Calculated properties

| compound | method | triplet energy relative to the singlet state [kJ mol⁻¹] |
|---|---|---|
| gaseous Rh(CH3O)3 | PBE0-D3(BJ)//ωB97X-D3(BJ) | 28.2 |
| gaseous Ru(CH3CH(CH3)O)Cl3 | PW6B95-D3(BJ)//ωB97X-D3(BJ) | 25.3 |